Simulation summary

[DFT-r2SCAN] Pd2Mn(210) surface in Pnma, slab: large: energy of adsorption of CO (r²SCAN meta-GGA) = -1.42 eV
[DFT-r2SCAN] Sc2AlHf2N3 in P63/mmc (remark: the magnetic order is undecided): magnetic moment = 0.05 μB per atom
[DFT-r2SCAN] InCu4Gd in F-43m: calculated electronic band gap = 0.00 eV
[a fit to the RPA's screening (on r2SCAN's bands)] strontium orthotellurate (Sr3TeO6) in P21/c: screening parameter μ = 1.41 Å⁻¹
[an optimally tuned hybrid (PBE-based)] ZrMgLi2O4 in I-4m2: optimally tuned short-range exact-exchange fraction = 29.5 %, mean-square spread of the Wannier orbital chosen for optimal tuning = 1.01 Å²
[DFT-r2SCAN] pyrite-type osmium diselenide: formation energy = -0.27 eV per atom; vs experiment: formation enthalpy -120.1 kJ/mol (298.15 K)
[DFT-r2SCAN] Zr3P(001) surface in P42/n: E_vac − EF = 3.75 eV
[DFT-r2SCAN] ZnNi8Np3 in R-3m: atomic volume = 14.4 Å^3/atom
[DFT-r2SCAN] Ru2CuO6 in P321, neutral oxygen vacancy, oxygen chemical potential at its upper limit: ΔEf = 2.46 eV
[a hydrogen-like model (on r2SCAN's band mass)] Cd2Ta2O7 in Fd-3m, W on Ta's site (remark: a hydrogen-like estimate): donor level below the CBM (HSE06) = 0.00 eV, deepest defect transition level measured from the nearer of the VBM and CBM (HSE06) = 0.00 eV
[r2SCAN, against HSE06's band edges] zinc silicate phase IV, aluminum at an interstitial site: min(ET − EV, EC − ET) for the deepest defect level = 1.29 eV
[r2SCAN+rVV10] cobalt distannide (CoSn2) in I4/mcm: elongation of the equilibrium crystal shape = 1, flatness of the crystal's equilibrium form = 1.04, area-averaged γ of the equilibrium crystal shape (ECS) = 1.00 J/m2, 5 nm particle formation energy = 0.196 eV per atom
[r2SCAN+rVV10] AlPd6(10-14) surface in R-3m: surface formation energy = 1.95 J/m2
[DFT-r2SCAN] Fe6MgGe6(0001) surface in P6/mmm: E_vac − EF = 5.06 eV
[DFT-HSE06] Nb2ScO6 in P21/c: calculated minimum direct band gap = 1.61 eV, calculated band gap with SOC = 1.56 eV
[DFT-HSE06] Ca2Ta2O7 in P21: calculated minimum direct band gap = 4.89 eV, calculated band gap with SOC = 4.83 eV